First-principles data

We ran rev-vdW-DF2 on hexagonal InBN2 (P-6m2) and found that its calculated density is 4.186 g/cm3, its mean distance to the closest neighbouring atom is 1.872 angstrom, its lattice parameter along the a axis is 3.242 angstrom, its c lattice constant is 6.694 angstrom and its average distance from the In site to its 3 nearest neighbors is 1.872 angstrom.
We ran PBEsol on tetragonal lutetium oxide (Lu2O3) (P-4m2) and found that its calculated density is 9.156 g/cm3, its mean distance to the closest neighbouring atom is 2.206 angstrom, its lattice parameter along the a axis is 3.669 angstrom, its c lattice constant is 5.361 angstrom and its average distance from the Lu site to its 6 nearest neighbors is 2.238 angstrom. Experiment gives Lu2O3 (bcc, Ia-3) a density of 9.42 g/cm³.
We ran PBE on monoclinic Ga3YN4 (Cm) and found that its calculated density is 5.497 g/cm3, its mean distance to the closest neighbouring atom is 2.001 angstrom, its lattice parameter along the a axis is 12.30 angstrom, its unit-cell parameter b is 3.369 angstrom, its c lattice constant is 5.848 angstrom and its conventional unit cell angle β is 118.0 deg.
We ran PBEsol on trigonal InGa2P2Sb (P3m1) and found that its calculated density is 4.951 g/cm3, its mean distance to the closest neighbouring atom is 2.467 angstrom, its lattice parameter along the a axis is 4.061 angstrom, its c lattice constant is 10.28 angstrom and its average distance from the P site to its 4 nearest neighbors is 2.445 angstrom.